compound & system & method & remark & result \\
\hline
baddeleyite-type HfO2 & Sr-Nb pair (Sr_Hf–Nb_Hf), charge -2, spin 1/2, about C1 symmetry, nucleus: Hf with 7 O at 2.07 to 2.26 Å, 3.43 Å from the atom with the most spin & PBEsol on HSE06 geometries & hardly checked against measurements for such a metal; the isotropic part lacks core polarization & Hf-177 isotropic HFCC 7.94 MHz; axial part (A∥ − A_iso)/2 of the ¹⁷⁷Hf hyperfine tensor 0.35 MHz \\
missing O atom near the interface of amorphous ZrO2 with amorphous Al2O3 & site with 2 Al and 1 Zr neighbors in amorphous Al2O3, 0.0 Å away from interface 1 & HSE & one site in one model; the glass itself may hold the carrier; not converged with the cell's size; an unsure charge correction; a lower structure may be missing; this method missed its lab check & (+2/+1) charge transition level above the a-ZrO2 VBM 4.62 eV; trap level (+2/+1) below E_C of a-ZrO2 0.45 eV; (+2/+1) charge transition level above the a-Al2O3 VBM 4.67 eV; trap level (+2/+1) below E_C of a-Al2O3 0.77 eV \\
decomposition HCOOH* → HCO* + OH* at 2.4 (Cp) nm⁻² precoverage on Mo(321) & simulation cell of 1.67 nm² in the surface plane & RPBE//rev-vdW-DF2 & the layer rearranges into a lower form than its reference; the layer has a lower arrangement that the search missed & E_a,rev (from separately adsorbed products) 1.79 eV \\
bare rutile SnO2(110) & ordered monolayer of the thiol C7H8S (R-SH → RS* + H*, R = benzyl, H* on a surface anion), 4.66 molecules per nm², 2 per cell & r²SCAN+rVV10 on rev-vdW-DF2 geometries & this kind of calculation missed its lab check; sensitive to the slab's thickness; such changes were mostly too negative; may be far off, as the layer closes the slab's gap & vacuum level shift ΔE_vac on coating, excluding band bending -2.40 eV \\